We ran r²SCAN on Pd5PbSb (P4/mmm, No. 123) and found that its average volume per atom is 17.9 Å³/atom. When a freestanding sheet of InGaS3 (Cmc21, No. 36) (thickness of 2 layers) is calculated with LAK, the orientationally averaged effective hole mass (harmonic average) is 1.681 m0. When In2GaP3 (Cm) is calculated with vdW-DF-cx (remark: doubtful: it includes the strain energy of another functional's geometry), the heat of formation is -0.22 eV/atom. When MnCoRh2Al4 (I4mm, No. 107) is calculated with PBEsol, the heat of formation is -0.75 eV/atom. We ran HSE06 on BiAs3(0001) (R-3m, No. 166) (3.7 Å thick) (remark: doubtful: it includes the strain energy of another functional's geometry) and found that its E_surf is 0.10 J m⁻². We ran HSE06 on SrY4In5(110) (P4/mmm, No. 123) (10.6 Å thick) and found that its work function φ is 3.49 eV. When a neutral Cd-site vacancy (VCd) (next to 4 S) in Cd6S4SeTe (R3, No. 146) (24-atom simulation cell) is calculated with PBEsol (remark: doubtful), the net magnetic moment of the simulation cell (spin only) is 0.257 Bohr magnetons and the largest on-site spin moment is 0.034 Bohr magnetons. We ran PBEsol on Ta2Nb3Ru5 (P2/m, No. 10) and found that its density of electronic states g(E) within roughly 0.4 eV on either side of the Fermi level is 0.615 states/eV per atom. We ran vdW-DF3-opt2 on In4Se3S (P1, No. 1) (remark: doubtful: it includes the strain energy of another functional's geometry) and found that its heat of formation is -0.51 eV/atom. When MgGa8 (I4/mmm, No. 139) is calculated with PBEsol, the incompressibility is 60 GPa. We ran PBEsol on CePtBi(110) (F-43m, No. 216) (9.6 Å thick) and found that its density of electronic states g(E) within roughly 0.2 eV on either side of the Fermi level is 2.934 states/eV per atom, its spin polarisation in the vicinity of the Fermi level is 84.71 % and its largest on-site spin moment is 0.852 Bohr magnetons. When Ti2CoNiSi2 (Pmc21, No. 26) is calculated with r²SCAN, the Ni–neighbour distance averaged over the 4 closest atoms is 2.314 Å. We ran GAM on the (11-20) surface of Ru5Ni3 (P-6m2) (4.0 Å film) (remark: doubtful: it includes the strain energy of another functional's geometry) and found that its E_surf is 2.92 J m⁻². When a film with its surfaces parallel to the (11-20) planes of BaAuGe (thickness ≈ 9 Å, indices referred to the ordered cell) is calculated with r²SCAN, the density of electronic states g(E) within roughly 0.2 eV on either side of the Fermi level is 0.953 states/eV per atom. We ran r²SCAN on Sc2PtSn(010) (P21/m, No. 11) (8.8 Å thick) and found that its density of electronic states g(E) within roughly 0.2 eV on either side of the Fermi level is 0.477 states/eV per atom. We ran r²SCAN+rVV10 on NaCl-type strontia and found that its mass per unit volume is 5.032 g cm⁻³, its mean NN distance is 2.576 Å and its Sr–neighbour distance averaged over the 4 closest atoms is 2.576 Å. Experiment gives it a density of 4.99 g/cm³ (cubic, single crystal, 300 K). We ran HSE06+D3(BJ) on a neutral Se-site vacancy (VSe) (site 1 of 3) in Nb2SSe3 (P-6m2, No. 187) (36-atom simulation cell) and found that its density of electronic states g(E) within roughly 0.4 eV on either side of the Fermi level is 0.579 states/eV per atom. When IrRhZnAl(110) (F-43m, No. 216) (8.4 Å thick) is calculated with optB88-vdW, the E_surf is 2.10 J m⁻². We ran r²SCAN on SrHg2In2(100) (I4/mmm, No. 139) (4.6 Å thick) and found that its work function φ is 3.92 eV. When the (110) surface of MgLaSi2 (I41/amd) (7.6 Å film) is calculated with PBEsol (remark: doubtful), the density of electronic states g(E) within roughly 0.2 eV on either side of the Fermi level is 0.390 states/eV per atom. We ran mBEEF on CaPd2GaGe(100) (P4/nmm, No. 129) (8.3 Å thick) and found that its work function φ is 3.92 eV. When a neutral Rh-on-V antisite in V2Rh9Al (P4/mmm) (48-atom cell) is calculated with HISS, the density of electronic states g(E) within roughly 0.4 eV on either side of the Fermi level is 0.494 states/eV per atom. We ran HSE12 on the (10-10) surface of MgAu4CuAl2 (R-3m) (5.1 Å film) (remark: doubtful: the cells may differ in a second way, such as a distortion that only some of them made, so their differences needn't come from the stated change) and found that its density of electronic states g(E) within roughly 0.2 eV on either side of the Fermi level is 0.243 states/eV per atom. We ran mBEEF on FrCdP (P4/nmm, No. 129) (remark: doubtful: it includes the strain energy of another functional's geometry) and found that its heat of formation is -0.35 eV/atom. We ran HSE06+D3 on InGaSe2 (C2/m, No. 12) and found that its theoretical direct gap Eg,dir is 1.521 eV. When a neutral Ba vacancy in BaCuAs (P63/mmc) (24-atom cell, from the pure elements) is calculated with SG4 (remark: doubtful: it includes the strain energy of another functional's geometry), the formation enthalpy is 3.83 eV. We ran WC on a neutral Zr-site vacancy (VZr) (15-fold site) in Zr3InC (C2/m, No. 12) (30-atom simulation cell) and found that its density of electronic states g(E) within roughly 0.4 eV on either side of the Fermi level is 0.694 states/eV per atom. We ran r²SCAN on ZrGa2Al (I-4m2, No. 119) and found that its density of electronic states g(E) within roughly 0.2 eV on either side of the Fermi level is 0.273 states/eV per atom and its mean Fermi velocity ⟨vF⟩ is 7.530 10⁵ m/s. We ran EV93 on a neutral Rh vacancy in MgRh4In3 (I4/mmm) (32-atom cell) and found that its density of electronic states g(E) within roughly 0.4 eV on either side of the Fermi level is 0.310 states/eV per atom. When a Zr-for-Hf substitution (ZrHf) (site 4 of 4) in Hf7C3 (R-3m, No. 166) (1 of 28 replaced) is calculated with MS0 (remark: doubtful: it includes the strain energy of another functional's geometry), the substitutional energy is 0.02 eV. We ran PBEsol on Ag2Cu2AlInGa2Se4Te4 (C2, No. 5) and found that its maximum phonon frequency at Γ (simulation cell) is 322.1 cm-1 and its ΔH_mix relative to AgCuAlGaSe2Te2 (C2) and AgCuInGaSe2Te2 (C2) is 3.167 meV per atom. When Tl2MnSnCl6(11-20) (R-3, No. 148) (11.1 Å thick) is calculated with HSE12 (remark: not the ground state), the theoretical band gap is 3.88 eV.